Simulation summary

DFT-PBEsol run on α-cristobalite SiO2(101) slab bearing 4.9 single silanols (≡Si-OH) per square nanometer of surface, band of the O-H stretch of weakly hydrogen-bonded OH bonded to Si (the lower in wavenumber of 2 such; 2 modes per cell) at the reacting site before the step Mo(CO)6 → Mo(CO)5* + CO, 1.6 nm² cell finished: mean length of the stretching bonds = 0.985 Å